{"formula": "rutile SnO2", "sg": "P42/mnm", "case": "Zn on Sn's site, charge +1, spin 3/2, about Cs symmetry, nucleus: Sn with 6 O at 2.01 to 2.15 Å, 2.15 Å from the atom with the most spin, mean of 2 alike", "xc": "DD-PBE0 on HSE06 geometries", "remark": "a lower, rearranged state exists; the isotropic part lacks core polarization", "isotropic ¹¹⁹Sn hyperfine coupling constant A_iso [MHz]": 50.5, "axial component b of the tin-119 hyperfine tensor (A∥ = A_iso + 2b) [MHz]": 1.81}